DFT results

rhombohedral KNbO3 [R3m], +2.25% shear strain between [11-20] and [1-100] | optPBE-vdW | effective mass of electrons 0.72 mₑ
ScSbS [#129], uniaxially strained by +4.5% along [001] | PBEsol | theoretical Eg 0.0 eV
C24H12Cl4N4O2S8 [#2], at 2 GPa | optB88-vdW | DOS within ~0.4 eV of EF 0.072 states/eV per atom
GaAuTeSe [#99] | SevenNet-l3i5 (machine-learned potential) (remark: without LO-TO splitting) | ω_max(Γ) 186 cm⁻¹
Y3FeInS7 [P63], on the lattice of La3FeInS7 | HSE06 | magnetization M 0.3 μ_B/atom
AgH4C2N3S2 [#14] | r2SCAN+D3(BJ) | effective mass of electrons 3.78 mₑ
Nb3Mo13 [Amm2] | r2SCAN | volume per atom 16 Å3/atom
Pd7Hf [#225], at 3 GPa | optPBE-vdW | DOS within ~0.2 eV of EF 0.893 states/eV per atom | arithmetic mean of the Voigt and Reuss shear moduli 62.31 GPa | Hill-averaged Young's modulus 167.9 GPa | elastic constant C11 228.0 GPa | elastic constant C12 160.7 GPa | elastic constant C44 93.99 GPa
Ag4Au3 [#139] | r2SCAN | lattice parameter a 3.453 angstrom | lattice parameter c 20.63 angstrom | density 13.81 g/cm3 | average nearest-neighbor distance 2.848 angstrom
SnLuO [#129], lattice parameters set to GdSnO values | optB86b-vdW+U | theoretical Eg 0.0 eV
BaCaHgAs2 [Cmc21] | PET-MAD-S 1.6 (machine-learned potential) (remark: without LO-TO splitting) | ω_max(Γ) 231 cm⁻¹
MnCd3S3Se [#38] | r2SCAN | theoretical Eg 1.2 eV